Computed values

According to r²SCAN+rVV10, C₆H₁₂O (Pc, monoclinic) has a shortest H–O distance of 0.99 Å and a shortest C–H distance of 1.09 Å.

According to r²SCAN+rVV10, KBrCl₂ (P2₁/c, monoclinic) has a shortest Br–Cl distance of 2.40 Å and a shortest K–Cl distance of 3.06 Å.

At the r²SCAN+U+rVV10 level, Cs2NiAuO4 (Fdd2) shows a shortest Ni–O distance of 1.78 Å, a shortest Au–O distance of 1.99 Å and a shortest Cs–O distance of 2.78 Å.

According to r²SCAN, La₂Au₆Ge₃ (P-62m, hexagonal) has a shortest Au–Ge distance of 2.51 Å and a shortest La–Au distance of 3.20 Å.

According to r²SCAN, AgAsS₂ (P2₁, monoclinic) has a shortest As–S distance of 2.23 Å and a shortest Ag–S distance of 2.54 Å.

At the r²SCAN level, Na4Mn3ZrSe8 (R-3m) shows a shortest Mn–Se distance of 2.63 Å, a shortest Zr–Se distance of 2.69 Å and a shortest Na–Se distance of 2.95 Å.

According to r²SCAN, NaEr(SO₄)₂ (P2₁/m, monoclinic) has a shortest S–O distance of 1.45 Å, a shortest Er–O distance of 2.23 Å and a shortest Na–O distance of 2.27 Å.

According to r²SCAN+U, FeZrTaO₆ (P4₂nm, tetragonal) has a shortest Ta–O distance of 1.97 Å, a shortest Fe–O distance of 2.03 Å and a shortest Zr–O distance of 2.08 Å.

At the r²SCAN+rVV10 level, C10H4F2 (P21/c) shows a shortest C–H distance of 1.07 Å, a smallest carbon–carbon separation d_min of 1.21 Å and a shortest C–F distance of 1.34 Å.

According to r²SCAN, Mn₂AlSi (I4/mmm, tetragonal) has a shortest Mn–Al distance of 2.61 Å and a shortest Mn–Si distance of 2.61 Å.

According to r²SCAN+rVV10, ReSbOF₁₀ (Cmmm, orthorhombic) has a shortest Re–O distance of 1.65 Å, a shortest Re–F distance of 1.81 Å and a shortest Sb–F distance of 1.87 Å.

At the r²SCAN+U level, Ba₃Cu₂O₄Cl₂ (Pmma, orthorhombic) shows a shortest Cu–O distance of 1.99 Å, a shortest Cu–Cl distance of 2.59 Å, a shortest Ba–O distance of 2.65 Å and a shortest Ba–Cl distance of 3.17 Å.

According to r²SCAN, SrMgIn₂ (Pnma, orthorhombic) has a shortest Mg–In distance of 2.99 Å, a smallest indium–indium separation d_min of 3.02 Å and a shortest Sr–In distance of 3.34 Å.

According to r²SCAN, SrLaSi3 (Cmcm) has a smallest silicon–silicon separation d_min of 2.32 Å, a shortest Sr–Si distance of 3.19 Å and a shortest La–Si distance of 3.27 Å.

At the r²SCAN+rVV10 level, SrSn₂Se₃ (Pmc2₁, orthorhombic) shows a shortest Sn–Se distance of 2.70 Å and a shortest Sr–Se distance of 3.13 Å.

According to r²SCAN, CaCu₂Al₂ (I4/mmm, tetragonal) has a smallest copper–copper separation d_min of 2.47 Å, a shortest Cu–Al distance of 2.49 Å and a shortest Ca–Cu distance of 3.14 Å.

At the r²SCAN level, CsKTcO₄ (P2₁/m, monoclinic) shows a shortest Tc–O distance of 1.76 Å, a shortest K–O distance of 2.69 Å and a shortest Cs–O distance of 3.04 Å.

According to r²SCAN, HfP2 (I4/mcm) has a smallest phosphorus–phosphorus separation d_min of 2.17 Å and a shortest Hf–P distance of 2.72 Å.

According to r²SCAN+U+rVV10, KMnBr₄ (P-1, triclinic) has a shortest Mn–Br distance of 2.46 Å and a shortest K–Br distance of 3.22 Å.

At the r²SCAN+rVV10 level, PrIn₂Cl₅ (Pnma, orthorhombic) shows a shortest Pr–Cl distance of 2.78 Å and a shortest In–Cl distance of 3.11 Å.

At the r²SCAN+U level, MgCoMnF₆ (P-31c, trigonal) shows a shortest Mg–F distance of 1.98 Å, a shortest Co–F distance of 2.04 Å and a shortest Mn–F distance of 2.15 Å.

According to r²SCAN, CoNi₂Pd (P4/mmm, tetragonal) has a shortest Co–Ni distance of 2.44 Å and a smallest palladium–palladium separation d_min of 2.59 Å.

At the r²SCAN level, TaMnIrPt (Pmmm, orthorhombic) shows a shortest Mn–Pt distance of 2.72 Å and a shortest Ta–Ir distance of 2.72 Å.

At the r²SCAN level, ThTeO₅ (C2/c, monoclinic) shows a shortest Te–O distance of 1.87 Å and a shortest Th–O distance of 2.22 Å.

According to r²SCAN, YS₂ (Pnma, orthorhombic) has a smallest sulfur–sulfur separation d_min of 2.10 Å and a shortest Y–S distance of 2.78 Å.

At the r²SCAN+rVV10 level, RbTlPSe₄ (P2₁/m, monoclinic) shows a shortest P–Se distance of 2.17 Å, a shortest Tl–Se distance of 3.29 Å and a shortest Rb–Se distance of 3.37 Å.

According to r²SCAN+rVV10, KBeCrTe₃ (Cmcm, orthorhombic) has a shortest Be–Te distance of 2.44 Å, a shortest Cr–Te distance of 2.77 Å and a shortest K–Te distance of 3.52 Å.

At the r²SCAN level, CsPuTeO6 (Imma) shows a shortest Te–O distance of 1.91 Å, a shortest Pu–O distance of 2.09 Å and a shortest Cs–O distance of 3.32 Å.

At the r²SCAN level, TiZn (Pmma) shows a shortest Ti–Zn distance of 2.76 Å.

According to r²SCAN, SrV₂O₆ (C222, orthorhombic) has a shortest V–O distance of 1.63 Å and a shortest Sr–O distance of 2.55 Å.

According to r²SCAN, RbLaPd₂H₆ (C2/c, monoclinic) has a shortest Pd–H distance of 1.71 Å, a shortest La–H distance of 2.45 Å and a shortest Rb–H distance of 2.85 Å.

According to r²SCAN, Ba₃Ca₄Au₄ (Immm, orthorhombic) has a shortest Ca–Au distance of 3.07 Å and a shortest Ba–Au distance of 3.43 Å.